First-principles data

We ran DFT-r2SCAN on a neutral Cu-on-N antisite in Zr4CuC2N [R-3m] (32-atom cell, from the pure elements) and found that its formation energy is 5.60 eV.